First-principles data

According to harmonic transition-state theory on rev-vdW-DF2, the reaction Rh(EtCp)(chd)* → Rh(cyclo[C(CHCH3)CHCHCHCH])(chd)* + H* on Rh(211) precovered with 7.9 NH per nm² (1.78 nm² cell, chd: 1,3-cyclohexadiene) (remark: this method missed its lab check on clean surfaces' barriers; may be too fast, as any rise to the separated fragments isn't counted) has a 200 °C forward rate constant, log10(k/s⁻¹) of -2.5, a 300 °C forward rate constant, log10(k/s⁻¹) of 0.1, a 400 °C forward rate constant, log10(k/s⁻¹) of 1.9 and a log10 of the reactive sticking coefficient at 300 °C, neglecting site blocking by the layer of -9.0.
At the harmonic transition-state theory on RPBE//rev-vdW-DF2 level, the reaction AlH(CH3)2Cl* → Al(CH3)2Cl* + H* on Al/Cu-terminated θ-CuAl2(101) (remark: a bond is so stretched that an adsorbate may be little more than its pieces; no saddle was found on the path) shows a 200 °C forward rate constant, log10(k/s⁻¹) of 9.7, a 300 °C forward rate constant, log10(k/s⁻¹) of 10.4 and a 400 °C forward rate constant, log10(k/s⁻¹) of 10.9.